Calculations on SiH2CH3 adsorbed on Co/Si-terminated CoSi(100) precovered with 1.9 (EtCp) per nm² (simulation cell of 1.56 nm² in the surface plane) with rev-vdW-DF2 yield a shortest bond from adsorbate Si to surface Co of 2.29 Å, a shortest bond from adsorbate Si to surface Si of 2.68 Å, a shortest bond from adsorbate H to surface Co of 1.58 Å, a C-H bond length within the adsorbate of 1.10 Å, a C-Si bond length within the adsorbate of 1.90 Å and a longest Si-H bond length within the adsorbate of 1.75 Å.